Computed values

CuMnSnSe4 [Imma], neutral Cu vacancy, 28-atom cell by AM05 → density of states within about 0.4 eV of the Fermi energy 0.385 states/eV per atom, spin polarization near EF -15.64 %, M_tot per cell 11.1 Bohr magnetons, largest local spin magnetic moment μ_spin 3.034 Bohr magnetons
K3ZrTa2O9 [P-3m1], neutral O interstitial, 45-atom cell by DFT-PBEsol → density of states within about 0.4 eV of the Fermi energy 0.458 states/eV per atom
Ti2NbPd8 [C2/m, no. 12] by DFT-PBEsol → density of states within about 0.4 eV of the Fermi energy 0.583 states/eV per atom, VRH shear modulus G 74.71 GPa, polycrystalline Young's modulus (Hill) 199.4 GPa, Poisson's ratio (Voigt–Reuss–Hill average) 0.335, speed of sound (longitudinal, polycrystalline) 5.331 km s⁻¹, vt (polycrystal) 2.658 km s⁻¹
WTiSiGe3 [C2] by rev-vdW-DF2 → density of states within about 0.4 eV of the Fermi energy 0.390 states/eV per atom
CaPt4P2 [P4_2/mnm, no. 136] by DFT-r2SCAN → density of states within about 0.4 eV of the Fermi energy 0.436 states/eV per atom
Nb2FeB2 [P4/mbm, no. 127], neutral Fe on the Nb site, 30-atom cell by optB86b-vdW → density of states within about 0.4 eV of the Fermi energy 0.531 states/eV per atom, spin polarization near EF 15.64 %, M_tot per cell 12.8 Bohr magnetons, largest local spin magnetic moment μ_spin 2.171 Bohr magnetons
HfMn2Pt9 [P4/mmm, no. 123], neutral Mn vacancy, 24-atom cell by HISS → density of states within about 0.4 eV of the Fermi energy 0.476 states/eV per atom, spin polarization near EF 2.93 %, M_tot per cell 17.29 Bohr magnetons, largest local spin magnetic moment μ_spin 4.489 Bohr magnetons
NaCrF6 [Fm-3m], Ca substituting for Na, 1 in 4 by DFT-r2SCAN (remark: doubtful: the run may have ended in a false, metastable or unconverged electronic or spin state) → density of states within about 0.4 eV of the Fermi energy 0.392 states/eV per atom
hexagonal Sb2Te [P-3m1], I substituting for Te (6-fold site), 1 in 12 by DFT (LDA) → density of states within about 0.4 eV of the Fermi energy 0.345 states/eV per atom
Ca3Sn5GeP6 [Cm] by DFT-HSE06 → density of states within about 0.4 eV of the Fermi energy 0.086 states/eV per atom
VIr6Rh [P4/mmm, no. 123] by vdW-DF2 → density of states within about 0.4 eV of the Fermi energy 0.947 states/eV per atom
Y2Pd6P3 [P31m, no. 157], Ta-for-Y substitution, 1 in 6 by DFT-HSE06 → density of states within about 0.4 eV of the Fermi energy 0.358 states/eV per atom